Calculated properties

gaseous BiPh, name: phenylbismuth by ωB97M-V//ωB97X-D3(BJ) → contribution of bismuth 6p atomic orbitals to the molecular orbital that loses an electron on vertical ionization 85 %, contribution of carbon 2p atomic orbitals to the molecular orbital that loses an electron on vertical ionization 14 %, r$_{rms}$ (ionized orbital, vertical ionization) 2.1 Å
gaseous Bi(OH), name: hydroxobismuth by ωB97M-V//ωB97X-D3(BJ) → contribution of bismuth 6p atomic orbitals to the molecular orbital that loses an electron on vertical ionization 87 %, contribution of oxygen 2p atomic orbitals to the molecular orbital that loses an electron on vertical ionization 11 %, r$_{rms}$ (ionized orbital, vertical ionization) 1.8 Å
gaseous Bi(OtBu), name: (tert-butoxo)bismuth by ωB97M-V//ωB97X-D3(BJ) → contribution of bismuth 6p atomic orbitals to the molecular orbital that loses an electron on vertical ionization 84 %, contribution of oxygen 2p atomic orbitals to the molecular orbital that loses an electron on vertical ionization 13 %, r$_{rms}$ (ionized orbital, vertical ionization) 1.8 Å
gaseous BiI, name: bismuth monoiodide by ωB97M-V//ωB97X-D3(BJ) → contribution of bismuth 6p atomic orbitals to the molecular orbital that loses an electron on vertical ionization 83 %, contribution of iodine 5p atomic orbitals to the molecular orbital that loses an electron on vertical ionization 16 %, r$_{rms}$ (ionized orbital, vertical ionization) 2.0 Å